Computed values

1. amorphous 1:1:4 indium-gallium-zinc oxide, O atom (bonded to 1 In, 1 Ga and 2 Zn; 3.34 Å from the defect) at interstitial H (charge +1; as a hydroxyl; nearest metals Ga at 2.4 Å, Zn at 2.6 Å, In at 2.6 Å, Ga at 3.1 Å and Ga at 3.5 Å): r2SCAN (remark: not checked against measurements; a learned potential made the glass; without the cell's charged background, about 0.2 eV higher per unit of positive charge; with the core hole its sign may differ) initial-state O 1s binding-energy shift (relative to its element's mean in the defect-free film) 0.81 eV, initial-state O 1s binding-energy shift (relative to the same atom without the defect) 0.08 eV
2. amorphous InGaZnO4 generated with a cooling rate of 270 K/ps, O atom (bonded to 2 In and 1 Ga; to 2 In, 1 Ga and 1 Zn without the defect; 3.28 Å from the defect) at interstitial H (charge -1; as a hydroxyl; nearest metals Zn at 2.6 Å, Zn at 2.7 Å, Zn at 2.8 Å, In at 2.9 Å and In at 3.3 Å): r2SCAN (remark: not checked against measurements; a learned potential made the glass; metals trap two of the electrons, and in HSE06 such forms are almost never as stable as charge +1; includes a lasting rearrangement of the glass; without the cell's charged background, about 0.2 eV higher per unit of positive charge; with the core hole its sign may differ) initial-state O 1s binding-energy shift (relative to its element's mean in the defect-free film) -0.44 eV, initial-state O 1s binding-energy shift (relative to the same atom without the defect) -0.37 eV
3. amorphous 5:1:3 indium-gallium-zinc oxide, O atom (bonded to 2 Ga and 2 Zn; 3.93 Å from the defect) at an O vacancy (charge 0; the missing O was bonded to 1 Ga and 2 Zn; nearest metals Ga at 1.6 Å, Zn at 1.7 Å, Zn at 1.8 Å, In at 3.0 Å and Ga at 3.4 Å): r2SCAN (remark: not checked against measurements; a learned potential made the glass; with the core hole its sign may differ) initial-state O 1s binding-energy shift (relative to its element's mean in the defect-free film) 0.71 eV, initial-state O 1s binding-energy shift (relative to the same atom without the defect) -0.04 eV
4. amorphous 2:1:1 indium-gallium-zinc oxide, O atom (bonded to 1 In and 3 Zn; to 1 In and 4 Zn without the defect; 3.73 Å from the defect) at an O vacancy holding one H (charge +1; as H on metal; the missing O was bonded to 2 In and 1 Ga; nearest metals In at 2.1 Å, In at 2.4 Å, Zn at 2.6 Å, Ga at 2.7 Å and Zn at 3.1 Å): r2SCAN (remark: not checked against measurements; a learned potential made the glass; without the cell's charged background, about 0.2 eV higher per unit of positive charge; with the core hole its sign may differ) initial-state O 1s binding-energy shift (relative to its element's mean in the defect-free film) -0.29 eV, initial-state O 1s binding-energy shift (relative to the same atom without the defect) -0.18 eV
5. amorphous Ga2O3, O atom (bonded to 3 Ga; 2.93 Å from the defect) at an O vacancy holding one H (charge +1; as H on metal; the missing O was bonded to 3 Ga; nearest metals Ga at 1.7 Å, Ga at 2.5 Å, Ga at 2.6 Å, Ga at 3.6 Å and Ga at 3.6 Å): r2SCAN (remark: not checked against measurements; a learned potential made the glass; includes a lasting rearrangement of the glass; without the cell's charged background, about 0.2 eV higher per unit of positive charge; with the core hole its sign may differ) initial-state O 1s binding-energy shift (relative to its element's mean in the defect-free film) -0.07 eV, initial-state O 1s binding-energy shift (relative to the same atom without the defect) 0.02 eV